DFT results

According to r2SCAN+rVV10, hexagonal ordered W0.5Mo0.5TeS (space group P-6m2) has a mean atoms-in-molecules (AIM) charge on W of 1.50 e, a mean atoms-in-molecules (AIM) charge on Mo of 0.60 e, a mean atoms-in-molecules (AIM) charge on Te of -0.28 e and a mean atoms-in-molecules (AIM) charge on S of -0.77 e.
At the r2SCAN+rVV10 level, monoclinic C15H9BrCl2O (space group P2_1) shows a mean atoms-in-molecules (AIM) charge on C of 0.06 e, a mean atoms-in-molecules (AIM) charge on H of 0.09 e, a mean atoms-in-molecules (AIM) charge on O of -1.18 e, a mean atoms-in-molecules (AIM) charge on Br of -0.07 e and a mean atoms-in-molecules (AIM) charge on Cl of -0.25 e.
At the r2SCAN+rVV10 level, UTe2Cl2 (space group C2/m) shows a mean atoms-in-molecules (AIM) charge on U of 2.04 e, a mean atoms-in-molecules (AIM) charge on Te of -0.35 e and a mean atoms-in-molecules (AIM) charge on Cl of -0.67 e.
At the r2SCAN meta-GGA level, trigonal Al4Ti8CN3 (space group P-3m1) shows a mean atoms-in-molecules (AIM) charge on Ti of 1.39 e, a mean atoms-in-molecules (AIM) charge on Al of -0.85 e, a mean atoms-in-molecules (AIM) charge on C of -2.03 e and a mean atoms-in-molecules (AIM) charge on N of -1.89 e.
According to r2SCAN meta-GGA, monoclinic AlCs3Ge2O7 (space group C2/c) has a mean atoms-in-molecules (AIM) charge on Cs of 0.87 e, a mean atoms-in-molecules (AIM) charge on Al of 2.56 e, a mean atoms-in-molecules (AIM) charge on Ge of 2.43 e and a mean atoms-in-molecules (AIM) charge on O of -1.43 e.
According to r2SCAN+U, orthorhombic CoCO3 (space group Cmcm) has a mean atoms-in-molecules (AIM) charge on Co of 1.49 e, a mean atoms-in-molecules (AIM) charge on C of 2.37 e and a mean atoms-in-molecules (AIM) charge on O of -1.29 e.
At the r2SCAN+U level, orthorhombic MnMg14CaO16 (space group Pmmm) shows a mean atoms-in-molecules (AIM) charge on Ca of 1.47 e, a mean atoms-in-molecules (AIM) charge on Mg of 1.74 e, a mean atoms-in-molecules (AIM) charge on Mn of 1.46 e and a mean atoms-in-molecules (AIM) charge on O of -1.71 e.
At the r2SCAN meta-GGA level, tetragonal RhCoBaGe2 (space group I-4m2) shows a mean atoms-in-molecules (AIM) charge on Ba of 1.28 e, a mean atoms-in-molecules (AIM) charge on Co of -0.08 e, a mean atoms-in-molecules (AIM) charge on Rh of -0.66 e and a mean atoms-in-molecules (AIM) charge on Ge of -0.27 e.
According to r2SCAN meta-GGA, rhombohedral Cu6Pd12Cr (space group R-3) has a mean atoms-in-molecules (AIM) charge on Cr of 1.03 e, a mean atoms-in-molecules (AIM) charge on Pd of -0.21 e and a mean atoms-in-molecules (AIM) charge on Cu of 0.25 e.
According to r2SCAN meta-GGA, monoclinic BiMg3Sc4 (space group C2/m) has a mean atoms-in-molecules (AIM) charge on Sc of 0.77 e, a mean atoms-in-molecules (AIM) charge on Mg of -0.33 e and a mean atoms-in-molecules (AIM) charge on Bi of -2.12 e.
According to r2SCAN meta-GGA, orthorhombic Ga2RbCsAs2O7 (space group Imm2) has a mean atoms-in-molecules (AIM) charge on Cs of 0.87 e, a mean atoms-in-molecules (AIM) charge on Rb of 0.90 e, a mean atoms-in-molecules (AIM) charge on Ga of 1.95 e, a mean atoms-in-molecules (AIM) charge on As of 1.73 e and a mean atoms-in-molecules (AIM) charge on O of -1.30 e.
According to r2SCAN+rVV10, NaSrI2Br (space group P21/m) has a mean atoms-in-molecules (AIM) charge on Na of 0.87 e, a mean atoms-in-molecules (AIM) charge on Sr of 1.57 e, a mean atoms-in-molecules (AIM) charge on I of -0.82 e and a mean atoms-in-molecules (AIM) charge on Br of -0.80 e.
At the r2SCAN meta-GGA level, trigonal Pb2AgRb3F9 (space group P-3m1) shows a mean atoms-in-molecules (AIM) charge on Rb of 0.92 e, a mean atoms-in-molecules (AIM) charge on Ag of 1.05 e, a mean atoms-in-molecules (AIM) charge on Pb of 1.66 e and a mean atoms-in-molecules (AIM) charge on F of -0.79 e.
At the r2SCAN+rVV10 level, trigonal BiCaRbCl6 (space group P-31c) shows a mean atoms-in-molecules (AIM) charge on Rb of 0.89 e, a mean atoms-in-molecules (AIM) charge on Ca of 1.60 e, a mean atoms-in-molecules (AIM) charge on Bi of 1.77 e and a mean atoms-in-molecules (AIM) charge on Cl of -0.71 e.
At the r2SCAN+U level, triclinic Ti8O15 (space group P1) shows a mean atoms-in-molecules (AIM) charge on Ti of 2.32 e and a mean atoms-in-molecules (AIM) charge on O of -1.24 e.
At the r2SCAN meta-GGA level, Ra2CaRuO6 (space group Fm-3m) shows a mean atoms-in-molecules (AIM) charge on Ra of 1.63 e, a mean atoms-in-molecules (AIM) charge on Ca of 1.56 e, a mean atoms-in-molecules (AIM) charge on Ru of 2.24 e and a mean atoms-in-molecules (AIM) charge on O of -1.18 e.
According to r2SCAN+rVV10, CaAuBi (space group P63mc) has a mean atoms-in-molecules (AIM) charge on Ca of 1.41 e, a mean atoms-in-molecules (AIM) charge on Au of -0.98 e and a mean atoms-in-molecules (AIM) charge on Bi of -0.43 e.
At the r2SCAN meta-GGA level, hexagonal InTaTiC (space group P-6m2) shows a mean atoms-in-molecules (AIM) charge on Ti of 1.48 e, a mean atoms-in-molecules (AIM) charge on Ta of 1.23 e, a mean atoms-in-molecules (AIM) charge on In of -0.65 e and a mean atoms-in-molecules (AIM) charge on C of -2.05 e.
At the r2SCAN+rVV10 level, monoclinic C10H16N6O6 (space group P2_1/c) shows a mean atoms-in-molecules (AIM) charge on C of 0.46 e, a mean atoms-in-molecules (AIM) charge on H of 0.16 e, a mean atoms-in-molecules (AIM) charge on O of -0.58 e and a mean atoms-in-molecules (AIM) charge on N of -0.61 e.
According to r2SCAN meta-GGA, orthorhombic Rh3CoSc4 (space group Pmmm) has a mean atoms-in-molecules (AIM) charge on Sc of 1.54 e, a mean atoms-in-molecules (AIM) charge on Co of -1.22 e and a mean atoms-in-molecules (AIM) charge on Rh of -1.64 e.
At the r2SCAN meta-GGA level, orthorhombic Pt3Nb2Ta (space group Pmma) shows a mean atoms-in-molecules (AIM) charge on Ta of 1.30 e, a mean atoms-in-molecules (AIM) charge on Nb of 1.11 e and a mean atoms-in-molecules (AIM) charge on Pt of -1.17 e.
At the r2SCAN meta-GGA level, Ti4Ru3Cu (space group Pmmm) shows a mean atoms-in-molecules (AIM) charge on Ti of 1.40 e, a mean atoms-in-molecules (AIM) charge on Ru of -1.54 e and a mean atoms-in-molecules (AIM) charge on Cu of -0.97 e.
At the r2SCAN meta-GGA level, trigonal Zn6Cu2Ni (space group P-3m1) shows a mean atoms-in-molecules (AIM) charge on Ni of -0.29 e, a mean atoms-in-molecules (AIM) charge on Cu of -0.16 e and a mean atoms-in-molecules (AIM) charge on Zn of 0.10 e.
At the r2SCAN meta-GGA level, tetragonal Pd5Sc4Ca (space group P4/mmm) shows a mean atoms-in-molecules (AIM) charge on Ca of 1.32 e, a mean atoms-in-molecules (AIM) charge on Sc of 1.60 e and a mean atoms-in-molecules (AIM) charge on Pd of -1.54 e.